Calculations on Ir2RhSe8 (P-1) with PET-OMAD-S (machine-learned potential) yield a bulk modulus K of 83 GPa.
Calculations on In₂Cu₂BiSb (P-4m2) with LDA yield a bulk modulus K of 79 GPa.
With PET-OMat-S (machine-learned potential), we obtain for TaWIrPt₅ (Amm2) (in the TaWIrCo₅ lattice) a bulk modulus K of 803 GPa.
Calculations on Co₃PtNi₄ (P4/mmm) with EAM (force field) yield a bulk modulus K of 181 GPa.
Calculations on In₆AlSb₇ (R3) with PBEsol yield a bulk modulus K of 43 GPa.
With MACE-MPA-0 (machine-learned potential), we obtain for Pd2Cu3Au3 (P2/m) a bulk modulus K of 139 GPa.
Calculations on ordered Hf₀.₂₅Ti₀.₇₅Si₀.₅Ge₀.₅ (Pm) with PET-MAD-S 1.6 (machine-learned potential) yield a bulk modulus K of 130 GPa.
With PBEsol, we obtain for ordered PbS₀.₂₅Te₀.₇₅ (R3m) a bulk modulus K of 37 GPa.
With r2SCAN+D3(BJ), we obtain for Zr2I5F (Amm2) a bulk modulus K of 11 GPa.
With PBEsol, we obtain for LaRuPbSi (P21/m) a bulk modulus K of 100 GPa.
Calculations on KB₂AsO₆ (R-3) (in the KB₂SbO₆ lattice) with r²SCAN yield a bulk modulus K of 48 GPa.
Calculations on SrCF (C2/m) with SevenNet-l3i5 (machine-learned potential) yield a bulk modulus K of 46 GPa.